First-principles data

conversion of adsorbed CH3CH2OH to adsorbed CH3CHOH plus adsorbed hydrogen on Ru(0001) covered beforehand by 0.6 p-cymene per nm², 1.59 nm² cell, cymene: p-cymene by harmonic transition-state theory on RPBE//rev-vdW-DF2 (remark: any barrier to entering the layer is left out) → log10 of the reaction probability per collision from the gas (300 °C, if the layer doesn't block it) -11.5